HSE06 ΔSCF on r2SCAN geometries gives a metal with a share of the trapped electrons at an O vacancy holding one H (charge -1; with two electrons trapped on metals) in amorphous indium-zinc oxide (2:1 In:Zn) (remark: not checked against measurements; a learned potential made the glass; without the cell's charged background, about 0.2 eV higher per unit of positive charge; most sites may ionize in a larger cell; some sites aren't minima in HSE06; some sites include a lasting rearrangement of the glass; most sites are probably less stable than at charge +1) an In 3d binding energy minus its mean value in the defect-free film (averaged over 32 In sites) of -0.35 eV, a lowest shift in In 3d core-electron binding energy (ΔCEBE) among 32 indium sites, measured from the indium mean in the defect-free film of -0.81 eV, a ΔBE(In 3d) relative to the In mean in the defect-free film (max of 32 In sites) of 0.16 eV, an avg. ΔBE(In 3d) (5 sites bonded to 3 O, vs. mean In BE of the defect-free film) of -0.41 eV, an average In 3d BE shift for the 8 sites with 3 O and 1 H nearest neighbors (vs. the In mean in the defect-free film) of -0.21 eV and an avg. ΔBE(In 3d) (16 sites bonded to 4 O, vs. mean In BE of the defect-free film) of -0.34 eV.
LAK ΔSCF on r2SCAN geometries predicts that an In atom (with a share of the trapped electrons; neighbours O at 2.11, 2.11, 2.14 and 2.18 Å; nearest metal Zn at 2.91 Å; 4.38 Å from the defect) at interstitial H (charge -1; as a hydroxyl; nearest metals Zn at 2.5 Å, Zn at 2.7 Å, In at 2.8 Å, In at 2.8 Å and In at 2.9 Å) in amorphous indium-zinc oxide (5:1 In:Zn) (remark: not checked against measurements; a learned potential made the glass; it may ionize in a larger cell; metals trap two of the electrons, and in HSE06 such forms are almost never as stable as charge +1; without the cell's charged background, about 0.2 eV higher per unit of positive charge) has an In 3d BE shift vs. mean In BE of the defect-free film of -0.87 eV.
r2SCAN ΔSCF predicts that an In atom (with a share of the trapped electrons; neighbours O at 2.12, 2.15 and 2.22 Å; nearest metal In at 2.82 Å; 1.8 Å from the defect) at an O vacancy with one H 2.6 Å away (charge -1; as H on metal; the missing O was bonded to 4 In; the metals nearest to the vacant site are In at 1.8 Å, In at 2.1 Å, In at 2.3 Å, In at 3.0 Å and In at 3.9 Å) in amorphous In$_{2}$O$_{3}$ (a-In$_{2}$O$_{3}$) (remark: not checked against measurements; a learned potential made the glass; it may ionize in a larger cell; metals trap two of the electrons, and in HSE06 such forms are almost never as stable as charge +1; without the cell's charged background, about 0.2 eV higher per unit of positive charge) has an In 3d BE shift vs. mean In BE of the defect-free film of -0.22 eV.
HSE06 ΔSCF on r2SCAN geometries gives an In atom (with a share of the trapped electrons; neighbours O at 2.03, 2.13, 2.13, 2.30 and 2.40 Å; nearest metal In at 2.90 Å; 2.17 Å from the defect) at an O vacancy (charge 0; the missing O was bonded to 4 In; nearest metals In at 2.0 Å, In at 2.1 Å, In at 2.2 Å, In at 2.6 Å and Ga at 3.5 Å) in amorphous In-Ga-Zn oxide (In:Ga:Zn = 3:1:2) (remark: not checked against measurements; a learned potential made the glass; includes a lasting rearrangement of the glass) an In 3d BE shift vs. mean In BE of the defect-free film of -0.49 eV.
r2SCAN ΔSCF gives an In atom (with a share of the trapped electrons; neighbours O at 2.08, 2.18 and 2.24 Å; nearest metal In at 2.97 Å; 1.56 Å from the defect) at an O vacancy (charge 0; the missing O was bonded to 3 In; nearest metals In at 1.6 Å, In at 2.2 Å, In at 2.6 Å, In at 2.8 Å and Ga at 3.0 Å) in amorphous indium-gallium oxide (3:1 In:Ga) (remark: not checked against measurements; a learned potential made the glass) an In 3d BE shift vs. mean In BE of the defect-free film of -0.07 eV.
r2SCAN ΔSCF gives an In atom (with a share of the trapped electrons; neighbours O at 2.15, 2.22, 2.25 and 2.49 Å; nearest metal Zn at 2.61 Å; 2.44 Å from the defect) at an O vacancy holding one H (charge -1; as H on metal; the missing O was bonded to 2 In and 2 Zn; nearest metals Zn at 1.8 Å, In at 2.3 Å, In at 2.4 Å, Zn at 2.7 Å and Zn at 3.6 Å) in amorphous In-Zn oxide (In:Zn = 1:5) (remark: not checked against measurements; a learned potential made the glass; it may ionize in a larger cell; metals trap two of the electrons, and in HSE06 such forms are almost never as stable as charge +1; without the cell's charged background, about 0.2 eV higher per unit of positive charge) an In 3d BE shift vs. mean In BE of the defect-free film of -0.53 eV.
LAK ΔSCF on r2SCAN geometries gives an In atom (neighbours O at 2.05, 2.10, 2.14 and 2.35 Å; H at 1.80 Å; nearest metal Ga at 3.15 Å; 1.8 Å from the defect) at interstitial H (charge -1; as H on metal; nearest metals In at 1.8 Å, In at 2.0 Å, Ga at 3.1 Å, Ga at 3.5 Å and Ga at 3.7 Å) in amorphous indium-gallium oxide (1:1 In:Ga) (remark: not checked against measurements; a learned potential made the glass; usually not the lowest form at this charge; without the cell's charged background, about 0.2 eV higher per unit of positive charge) an In 3d BE shift vs. mean In BE of the defect-free film of 0.01 eV.
HSE06 ΔSCF on r2SCAN geometries gives an In atom (with a share of the trapped electrons; neighbours O at 2.14, 2.20, 2.21 and 2.38 Å; nearest metal Zn at 2.81 Å; 1.89 Å from the defect) at an O vacancy with one H 2.2 Å away (charge -1; as H on metal; the missing O was bonded to 1 In and 3 Zn; the metals nearest to the vacant site are Zn at 1.6 Å, In at 1.9 Å, Zn at 2.1 Å, Zn at 2.2 Å and Zn at 3.2 Å) in amorphous indium-zinc oxide (1:3 In:Zn) (remark: not checked against measurements; a learned potential made the glass; the structure isn't a minimum in HSE06; it may ionize in a larger cell; metals trap two of the electrons, and in HSE06 such forms are almost never as stable as charge +1; without the cell's charged background, about 0.2 eV higher per unit of positive charge) an In 3d BE shift vs. mean In BE of the defect-free film of -0.58 eV.
LAK ΔSCF on r2SCAN geometries gives an In atom (neighbours O at 2.08, 2.08, 2.12, 2.16 and 2.23 Å; nearest metal Ga at 3.08 Å; 2.07 Å from the defect) at an O vacancy (charge +2; the missing O was bonded to 2 In and 1 Ga; nearest metals In at 2.1 Å, In at 2.4 Å, Ga at 2.8 Å, Ga at 3.1 Å and Zn at 3.3 Å) in amorphous indium gallium zinc oxide with an atomic ratio of In:Ga:Zn = 2:3:1 (remark: not checked against measurements; a learned potential made the glass; includes a lasting rearrangement of the glass; without the cell's charged background, about 0.2 eV higher per unit of positive charge) an In 3d BE shift vs. mean In BE of the defect-free film of 0.14 eV.
LAK ΔSCF on r2SCAN geometries predicts that an In atom (neighbours O at 2.14, 2.15, 2.19 and 2.25 Å; H at 1.76 Å; nearest metal Ga at 3.22 Å; 1.76 Å from the defect) at an O vacancy holding one H (charge -1; as H on metal; the missing O was bonded to 1 In, 1 Ga and 1 Zn; nearest metals Zn at 1.7 Å, Ga at 1.9 Å, In at 2.6 Å, Ga at 3.0 Å and Ga at 3.4 Å) in amorphous indium gallium zinc oxide with an atomic ratio of In:Ga:Zn = 1:2:1 (remark: not checked against measurements; a learned potential made the glass; it may ionize in a larger cell; metals trap two of the electrons, and in HSE06 such forms are almost never as stable as charge +1; without the cell's charged background, about 0.2 eV higher per unit of positive charge) has an In 3d BE shift vs. mean In BE of the defect-free film of -0.13 eV.
r2SCAN ΔSCF gives an In atom (with a share of the trapped electrons; neighbours O at 2.13, 2.14, 2.37 and 2.54 Å; nearest metal In at 2.88 Å; 3.0 Å from the defect) at interstitial H (charge -1; as a hydroxyl; nearest metals Zn at 2.4 Å, Zn at 2.6 Å, Ga at 2.7 Å, In at 2.7 Å and In at 3.0 Å) in amorphous In-Ga-Zn oxide (In:Ga:Zn = 3:2:1) (remark: not checked against measurements; a learned potential made the glass; metals trap two of the electrons, and in HSE06 such forms are almost never as stable as charge +1; includes a lasting rearrangement of the glass; without the cell's charged background, about 0.2 eV higher per unit of positive charge) an In 3d BE shift vs. mean In BE of the defect-free film of 0.09 eV.
HSE06 ΔSCF on r2SCAN geometries predicts that an In atom (with a share of the trapped electrons; neighbours O at 2.25, 2.30, 2.31, 2.40 and 2.64 Å; nearest metal Zn at 3.27 Å; 2.5 Å from the defect) at an O vacancy holding one H (charge -1; as H on metal; the missing O was bonded to 1 In, 1 Ga and 1 Zn; nearest metals Zn at 2.2 Å, Ga at 2.2 Å, In at 2.5 Å, Ga at 2.8 Å and Zn at 3.1 Å) in amorphous In-Ga-Zn oxide (In:Ga:Zn = 1:4:1) (remark: not checked against measurements; a learned potential made the glass; it may ionize in a larger cell; metals trap two of the electrons, and in HSE06 such forms are almost never as stable as charge +1; without the cell's charged background, about 0.2 eV higher per unit of positive charge) has an In 3d BE shift vs. mean In BE of the defect-free film of -1.63 eV.
LAK ΔSCF on r2SCAN geometries predicts that an In atom (with a share of the trapped electrons; neighbours O at 2.14, 2.19, 2.23, 2.27 and 2.44 Å; nearest metal Ga at 3.14 Å; 2.06 Å from the defect) at an O vacancy (charge 0; the missing O was bonded to 2 In and 2 Ga; nearest metals Ga at 1.6 Å, In at 2.1 Å, Ga at 2.2 Å, In at 2.4 Å and Ga at 3.4 Å) in amorphous indium-gallium oxide (2:1 In:Ga) (remark: not checked against measurements; a learned potential made the glass; the structure isn't a minimum in HSE06) has an In 3d BE shift vs. mean In BE of the defect-free film of -0.01 eV.
r2SCAN ΔSCF gives an In atom (with a share of the trapped electrons; neighbours O at 2.09, 2.19 and 2.26 Å; nearest metal Ga at 2.71 Å; 2.02 Å from the defect) at an O vacancy holding one H (charge -1; as H on metal; the missing O was bonded to 4 In; nearest metals In at 2.0 Å, In at 2.5 Å, In at 2.5 Å, Ga at 2.7 Å and In at 3.2 Å) in amorphous indium gallium zinc oxide with an atomic ratio of In:Ga:Zn = 10:1:1 (remark: not checked against measurements; a learned potential made the glass; it may ionize in a larger cell; metals trap two of the electrons, and in HSE06 such forms are almost never as stable as charge +1; includes a lasting rearrangement of the glass; without the cell's charged background, about 0.2 eV higher per unit of positive charge) an In 3d BE shift vs. mean In BE of the defect-free film of -0.53 eV.
HSE06 ΔSCF on r2SCAN geometries gives an In atom (with a share of the trapped electrons; neighbours O at 2.08, 2.09, 2.15 and 2.22 Å; nearest metal In at 3.08 Å; 2.03 Å from the defect) at an O vacancy (charge 0; the missing O was bonded to 4 In; nearest metals In at 1.8 Å, In at 2.0 Å, In at 2.4 Å, In at 2.7 Å and In at 3.6 Å) in amorphous indium gallium zinc oxide with an atomic ratio of In:Ga:Zn = 4:1:1 (remark: not checked against measurements; a learned potential made the glass; it may ionize in a larger cell) an In 3d BE shift vs. mean In BE of the defect-free film of -0.32 eV.